First-principles data

| Compound | System | Functional | net Bader charge of the reacting Mo atom at the TS [e] | net Bader charge of the reacting C atom at the TS [e] | net Bader charge of the reacting H atom at the TS [e] |
|---|---|---|---|---|---|
| bare Mo(110) | reaction Hf(NMe2)4 → C8H23HfN4* + H* (by C-H scission; Hf(NMe2)4 = tetrakis(dimethylamido)hafnium) at a full inhibitor layer of 3-hexyne (bound by hexyne → C6H9* + ½ H2; 3.3 per nm²), 1.54 nm² cell | r2SCAN+rVV10 | 0.16 | 0.40 | -0.27 |